Simulation summary

Compound & Space group & Case & Theory & Remark & Vertical PL energy, conduction band electron captured by the defect at q = -1 [eV] & E$_{opt}$ (vertical), electron photoionization to the conduction band from charge -2 [eV] & Photon energy of vertical emission on hole capture at charge -2, if radiative [eV] & Vertical valence-band-to-defect transition energy, initial charge -1 [eV] \\
\hline
alpha-Al2O3 & R-3c & Pd on Al's site, net spin 2 μB at charge -1 and 1 μB at charge -2 & hybrid DFT (HSE06) & such energies were too low in their lab check & 0.88 & 3.90 & 4.21 & 7.23 \\